{"formula": "HfCr2N3", "sg": "I4/mmm", "xc": "DFT (PBEsol)", "enthalpy of formation [eV atom⁻¹]": -1.0}
{"formula": "GeBiIn3Te7", "sg": "P3m1", "xc": "MACE-MPA-0 (machine-learned potential)", "remark": "doubtful: it includes the strain energy of another functional's geometry", "enthalpy of formation [eV atom⁻¹]": -0.2}
{"formula": "TiVSiGe", "sg": "Pm", "xc": "DFT (PBEsol)", "enthalpy of formation [eV atom⁻¹]": -0.4}
{"formula": "SnSiC2", "sg": "P63mc", "xc": "PBE+D3(BJ)", "enthalpy of formation [eV atom⁻¹]": 0.4}
{"formula": "BaZnC2O6", "sg": "R-3m", "xc": "PBEsol+D3(BJ)", "enthalpy of formation [eV atom⁻¹]": -1.9}
{"formula": "Eu4CaO5", "sg": "I4/m", "xc": "PBE+U", "enthalpy of formation [eV atom⁻¹]": -3.1}
{"formula": "CdTe", "sg": "P63/mmc", "xc": "PET-MAD-S 1.6 (machine-learned potential)", "enthalpy of formation [eV atom⁻¹]": -0.4, "measured": "CdTe (F-43m): formation enthalpy -102.6 kJ/mol (298 K)"}
{"formula": "Gd3AuB4", "sg": "Immm", "xc": "PBE+U", "enthalpy of formation [eV atom⁻¹]": -0.2}
{"formula": "LiAg5Ge2", "sg": "Pm", "xc": "DFT (PBE)", "remark": "doubtful: it includes the strain energy of another functional's geometry", "enthalpy of formation [eV atom⁻¹]": 0.0}
{"formula": "TaMnSi", "sg": "P-62m", "xc": "DFT (PBE)", "remark": "doubtful: it includes the strain energy of another functional's geometry", "enthalpy of formation [eV atom⁻¹]": -0.5}
{"formula": "W2MoO9", "sg": "P-3m1", "xc": "DFT-LDA", "enthalpy of formation [eV atom⁻¹]": -2.4}
{"formula": "AuSbZr2O6", "sg": "P4/mmm", "xc": "SevenNet-0 (machine-learned potential)", "enthalpy of formation [eV atom⁻¹]": -1.9}